Compound	System	Theory	Remark	Difference in vacuum energy level, positively poled face minus negatively poled face [eV]
freestanding HfO2 membrane with (111) faces and 4 cation layers, derived from the polar oIII polymorph (Pca2_1)	polar along c, each face carrying 4 H2O per 45 Å² cell, with 1 H⁺ fewer on the positive face and 1 more on the negative face	LDA on r2SCAN+rVV10 geometries	not checked against measurements; some molecules are loosely bound and turn easily; sensitive to the arrangement of H	0.79
freestanding Hf0.5Zr0.5O2 membrane with (001) faces and 6 cation layers, derived from the polar oIII polymorph (Pca2_1)	polar axis: c, cation order: alternating Hf/Zr planes, H2O uptake per face: 4 per 26 Å² cell, face labels: by as-cut polarization	LDA on r2SCAN+rVV10 geometries	not checked against measurements; the film left that phase as it relaxed, and what it became depends on the search; some molecules are loosely bound and turn easily; sensitive to the arrangement of H	-1.55